Simulation summary

According to r²SCAN, ZrO2:(Nb,N) in the polar Pca2₁ phase, 6.25% cation-site Nb and 3.12% anion-site N (mechanically free, single Zr30Nb2O62N2 SQS, monodomain, long axis as 1, polarization as 3, sign of P taken from the fluorite reference) (remark: not checked against measurements) has an elastic constant C11 of 336 GPa, an elastic constant C22 of 384 GPa, an elastic constant C33 of 385 GPa, an elastic constant C23 of 125 GPa, an elastic constant C13 of 96 GPa and an elastic constant C12 of 123 GPa.